Formula, Space group, Functional, Remark, ω_max(Γ) [cm⁻¹]
ordered InSe₀.₇₅S₀.₂₅, Cm, PET-MAD-S 1.6+D3(BJ) (machine-learned potential), without LO-TO splitting, 284